RPBE on r²SCAN geometries run on substitutional K on the Ta site in amorphous Ta4N, average over sites (remark: not checked against measurements; a learned potential made the glass) finished: substitutional defect formation energy (bulk K and bulk Ta reservoirs) = 5.32 eV
r²SCAN+rVV10 run on hydrogen-terminated germanium (111) with one Ge-H bond per top-layer atom, etch step (*Ge)SiH(OH)2 + H2O(g) → *GeH + SiH(OH)3(g) (H2O breaking the last Si-Ge back bond), cell area 1.25 nm² (remark: its k-points omit Γ, so the gap may be too wide) finished: energy of the highest occupied state of the initial slab, referenced to vacuum = -5.02 eV, vacuum-referenced lowest unoccupied eigenvalue of the slab prior to the step = -3.53 eV, top of the slab's occupied states relative to vacuum at the end of the step, with any evolved gas removed = -4.69 eV
r²SCAN on r²SCAN+rVV10 geometries run on BSG dielectric containing four boron atoms per 15 silicon atoms (represented by Si30B8O72), reaction B-O + H2 → B-H + H-O of one molecule with one B-O bond, B–O scission at a site chosen as representative, 1.36 Å bond, target B bound to 3 O, leaving-group O shared by 1 B and 1 Si with a bridging angle of 125° (remark: barely checked against measurements; the glass is a bond-switching model; probably about 0.2 eV too low, to judge by coupled cluster on molecules; the attacked bond doesn't fully break) finished: ΔE‡ (relative to the separated gas molecule and glass) = 2.13 eV, energy barrier relative to the most stable pre-reaction complex at the bond = 2.17 eV
DFT (r2SCAN) run on Al2La [Fd-3m], interstitial O next to a vacancy of La finished: relaxation volume V_rel calculated with a supercell of 192 lattice sites = -0.4 Å3, minimum interatomic distance between the defect atom and Al = 1.83 Å, offset of the O atom from the centre of the vacant lattice site = 2.12 Å, Bader net charge of the oxygen atom forming the defect = -1.70 e
HSE06 on r²SCAN geometries run on amorphous In-Ga-Zn oxide (In:Ga:Zn = 5:1:6), O atom (bonded to 3 In at 2.06 to 2.11 Å), defect-free, quenched sample 6 (remark: such values missed their lab check; a learned potential made the glass) finished: NQCC C_Q for ¹⁷O = 5.15 MHz
scalar-relativistic r²SCAN run on isolated neutral Tc–Re diatomic system, lowest-lying state found, unrestricted orbitals (remark: spin-contaminated, so the true ground state's may differ) finished: net unpaired electron count at an internuclear distance of 0.4 Å = 0.00, net unpaired electron count at an internuclear distance of 0.8 Å = 2, net unpaired electron count at an internuclear distance of 0.9 Å = 2, net unpaired electron count at an internuclear distance of 2 Å = 2
ωB97X-D3(BJ) run on the gas-phase oxidative addition RuH2(PF3)3 + NH3 → RuH3(NH2)(PF3)3 (remark: a species has a lower, rearranged form; a species is a high-lying triplet, not what would really form) finished: entropy of reaction at 298 K and 1 bar = -112.2 J/(mol K), ΔZPE of reaction = -18.2 kJ/mol
PBEsol on HSE06 geometries run on monoclinic zirconia [P2_1/c, No. 14], Sr(Zr)-V(O) pair, charge -1, spin 1/2, on the O site with 3 Zr at a mean 2.09 Å, about C1 symmetry, nucleus: O with 4 Zr at 2.17 to 2.30 Å, 2.18 Å from the atom with the most spin finished: isotropic ¹⁷O hyperfine constant A_iso = -23.3 MHz, ¹⁷O anisotropic HFCC A_aniso (A∥ = A_iso + 2A_aniso) = -2.07 MHz, ¹⁷O quadrupole coupling constant = -0.94 MHz, spin density integrated over the atom's Voronoi cell = 0.018 electrons
rev-vdW-DF2 run on interstitial P atom in the subsurface layers of the Si/Ti-terminated TiSi(210) slab, axes b < c < a, 1.0 P atoms/nm², most stable site 2.15 to 4.3 Å deep (remark: metastable, as a structure with a displaced host atom lies over 1 eV lower) finished: perpendicular height of phosphorus measured from the outermost atoms of the clean surface = -4.04 Å, shortest P–Ti distance = 2.29 Å, shortest P–Si distance = 2.39 Å, q_Bader(P) = -1.47 e
DFT (r2SCAN) run on amorphous oxide of In and Zn in the atomic ratio 5:1, O atom (bonded to 3 In; 3.42 Å from the defect) at interstitial H (charge -1; as a hydroxyl; nearest metals Zn at 2.5 Å, Zn at 2.6 Å, In at 2.7 Å, In at 2.7 Å and In at 2.8 Å) (remark: not checked against measurements; a learned potential made the glass; it may ionize in a larger cell; metals trap two of the electrons, and in HSE06 such forms are almost never as stable as charge +1; without the cell's charged background, about 0.2 eV higher per unit of positive charge; with the core hole its sign may differ) finished: initial-state ΔBE(O 1s) vs. the O mean in the defect-free film = -0.46 eV, initial-state O 1s core-level binding energy shift relative to the same atom in the defect-free structure = 0.03 eV
DFT (r2SCAN) run on N vacancy plus F close to the interface between Si3N4 and a polar face of GaN, Si3N4/GaN interface #2 (N-polar, (000-1)), 1.4 Å on the amorphous Si3N4 side (remark: one site in one model; not checked against measurements) finished: fluorine binding energy relative to the interstitial 4.7 Å inside amorphous Si3N4, with the Fermi level at the GaN valence band maximum (positive if bound) = 3.89 eV, Eb,F (positive if bound) w.r.t. interstitial F 4.7 Å into amorphous Si3N4 at EF = GaN mid-gap = 1.52 eV, Eb,F (positive if bound) w.r.t. interstitial F 4.7 Å into amorphous Si3N4 at EF = EC(GaN) = 0.90 eV
HSE06 ΔSCF on r²SCAN+rVV10 geometries run on F-covered AlN(0001) (3 F per 4 topmost Al), surface Al atom (bonded to 3 N, and to Cl of the adsorbate; 1.8 Å below the adsorbate-free surface's top heavy atom; one of 2 alike) beside intact adsorbed SiH2Cl2, coverage = 1.00/nm2 (remark: its lab check passed, but had no case like this; the slab has an unscreened polarization field; the slab's own field lowers the top's lines by roughly 0.55 eV against the substrate's; its calibration, in a metal, may not carry over; at best metastable, as a reacted form is lower; a bond of the surface opens) finished: Al 2p3/2 binding energy (referenced to the vacuum level of the adsorbate-free surface, calibrated to one measured line) = 80.46 eV
PBEsol ΔSCF on HSE06 geometries run on all-amorphous Al2O3-on-In3GaZn2O8 stack, Ga atom (bonded to 4 O at 1.89 to 2.01 Å and 1 F at 1.95 Å; bonded to the added F; 1.1 Å into the amorphous In3GaZn2O8 from the interface) at an O vacancy with added 2 F (charge 0; 0.7 Å into the amorphous In3GaZn2O8 from the interface) in a stack (remark: atoms' shifts narrowly missed their lab check; one small model of the interface) finished: XPS binding-energy shift of Ga 2p from the same atom's defect-free value = 0.28 eV, initial-state contribution to the Ga 2p core-level shift relative to the same atom without the defect = 0.23 eV, Ga 2p ΔBE, final-state part (with defect minus without, same atom) = 0.05 eV
DFT (r2SCAN) run on ordered In0.25Al0.75P [P-43m, No. 215], point defect Zr(Al), alloy with an ordered atomic arrangement finished: N_unpaired (q = +1) = 0.0, N_unpaired (q = 0) = 1
TASK on r²SCAN geometries run on InGaZnO4 (R3m) with Lu on 11.1% of the Ga sites (1.4×10²¹ cm⁻³), crystal with Ga and Zn in separate layers, periodic array of neutral dopants, at the undoped r2SCAN lattice, no spin-orbit coupling (remark: not checked against measurements) finished: free carriers per dopant in the host bands = 0.00
transition-state theory on r²SCAN+rVV10 run on Ta2O5 glass, reaction Ta-O + CH3OH → Ta-OCH3 + H-O of one molecule with one Ta-O bond, single reaction site picked for a low TS: breaking bond 1.9 Å, first shell of attacked Ta 6 O, first shell of leaving O 2 Ta, angle at leaving atom 130° (remark: not checked against measurements; a learned potential made the glass; other bonds change too; the attacked bond doesn't fully break; no tunnelling or back reaction) finished: pre-exponential factor including the ZPE term at 25 °C (log10 of the value in s⁻¹) = 14.8, pre-exponential factor including the ZPE term at 400 °C (log10 of the value in s⁻¹) = 13.8, pre-exponential factor including the ZPE term at 900 °C (log10 of the value in s⁻¹) = 13.6
RPBE on r²SCAN geometries run on RuAl (ruthenium aluminide) [Pm-3m, No. 221], potassium diffusing by the vacancy mechanism, substituting for Ru, as a complex with a vacant Ru site (remark: not checked against measurements; an upper bound; activation energies built on it missed their lab check) finished: 3D migration barrier = 2.32 eV, energy of the highest solute–vacancy exchange transition state above the lowest-energy solute–vacancy pair = 0.42 eV
LAK on r²SCAN geometries run on amorphous In-Ga-Zn-O (In:Ga:Zn = 1:4:1), In atom (neighbours O at 2.05, 2.08, 2.12, 2.19 and 2.26 Å; nearest metal Zn at 3.04 Å; 2.79 Å from the defect) at an O vacancy (charge +2; the missing O was bonded to 2 In and 1 Ga; nearest metals In at 2.3 Å, Ga at 2.7 Å, In at 2.8 Å, Ga at 3.1 Å and Ga at 3.3 Å) (remark: such values missed their lab check, which had only other elements; a learned potential made the glass) finished: ¹¹⁵In C_Q = 169 MHz, asymmetry parameter η of the electric field gradient tensor = 0.32
TASK run on O vacancy near the Si4O5N2-on-Si(001) interface after F addition to the defect, in the amorphous Si4O5N2, 1.5 Å away from interface 1 (remark: one site in one model; the passivant doesn't stay bonded at the defect; the same calculation in HSE06 missed its lab check) finished: ε(+1/-1) − E_VBM, Si = 0.67 eV
binary-encounter-Bethe (BEB) theory on Hartree-Fock orbitals with an ωB97M-V threshold run on gaseous CoCp(C4H6), name: (butadiene)(cyclopentadienyl)cobalt (remark: not checked against measurements; its ionization threshold is unsure) finished: total electron-impact ionization cross section Q_ion(8 eV) = 0.287 Å², total electron-impact ionization cross section Q_ion(10 eV) = 1.21 Å², total electron-impact ionization cross section Q_ion(12 eV) = 2.61 Å², total electron-impact ionization cross section Q_ion(15 eV) = 4.78 Å², total electron-impact ionization cross section Q_ion(20 eV) = 9.01 Å², total electron-impact ionization cross section Q_ion(30 eV) = 15.7 Å²
optB88-vdW//rev-vdW-DF2 run on elementary step Mo(C6H6)2(NH3)* → Mo(C6H6)(NH3)* + C6H6* on the Mo/N termination of β-Mo2N(001) (remark: the same calculation in rev-vdW-DF2 missed its lab check; an adsorbate's ring lies on the surface, and has nearly left its metal) finished: Ea from the adsorbed reactant = 0.64 eV
DFT (r2SCAN) run on Ag segregated at the Σ5 (210)[001] symmetric tilt grain boundary in bcc W, area per solute atom of 0.90 nm² (remark: not checked against measurements) finished: solute energy at the most stable free-surface site on either side of the fracture, relative to substitutional solution in bulk W (negative = segregates) = -3.49 eV
optB88-vdW on rev-vdW-DF2 geometries run on bare tetragonal SrTiO3(001), TiO2-ended, ordered monolayer of the sulfonic acid C12H26O3S (R-SO3H → RSO3* + H*, R = dodecyl, H* on a surface anion), Γ = 2.2 molecules nm⁻², 2/cell (remark: not checked against measurements) finished: reaction energy per molecule relative to the uncoated surface and gas-phase molecules (negative = favorable) = -4.00 eV
rev-vdW-DF2 run on CH3OH adsorbed on Ru(0001) precovered with 1.3 hfac per nm², 1.59 nm² cell, hfac: hexafluoroacetylacetonate finished: shortest O–Ru bond length between adsorbate and surface = 2.16 Å, length of the C–H bond in the adsorbed state = 1.10 Å, length of the C–O bond in the adsorbed state = 1.44 Å, length of the O–H bond in the adsorbed state = 0.99 Å